Calculated properties

Formula  Case  Theory  Shortest C-Mo bond length between adsorbate and surface [Å]  Shortest O-Mo bond length between adsorbate and surface [Å]  Largest C-C bond length change, adsorbed minus free molecule [Å]  Largest change in Si-C bond length on adsorption [Å]  Largest change in Si-O bond length on adsorption [Å]
SiPh(OMe)3 adsorbed on bare Mo(110)  adsorbed without dissociation, 0.65/nm²  r²SCAN+rVV10  2.17  2.27  0.069  -0.049  0.043